Simulation summary

[Ru(HSO₄)(H₂O)₅]2+ in water, octahedral, doublet, ligand bound by 1 sulfuryl O, protonated at sulfuryl O; ligand, in any protonation state: sulfate
functional: B3LYP-D4/C-PCM with no outer waters
bond length from Ru to the ligand's sulfuryl O: 2.019 Å
shortest Ru–OH2 bond length: 2.025 angstrom
maximum Ru–O(water) bond length: 2.090 angstrom